Calculated properties

rhombohedral Sr₃Sc₄O₉ (space group R3, #146) / r2SCAN / formation energy: -3.56 eV per atom